DFT results

BiCO3 (R-3m)
functional: r²SCAN+rVV10
energy of exfoliation: 28.2 meV/Å^2
E_exf per atom: 62 meV per atom
monolayer IP: 5.64 eV

BaSn2Cl6 (C2/m)
functional: r²SCAN+rVV10
energy of exfoliation: 17.7 meV/Å^2
E_exf per atom: 59 meV per atom
exfoliation energy from a more stable stacking: 18.0 meV/Å^2

TiSnS4 (C2/m)
functional: r²SCAN+rVV10
energy of exfoliation: 17.5 meV/Å^2
E_exf per atom: 64 meV per atom
exfoliation energy from a more stable stacking: 17.8 meV/Å^2

ZrTeS4 (C2/m)
functional: r²SCAN+rVV10
energy of exfoliation: 17.1 meV/Å^2
E_exf per atom: 70 meV per atom
monolayer IP: 6.21 eV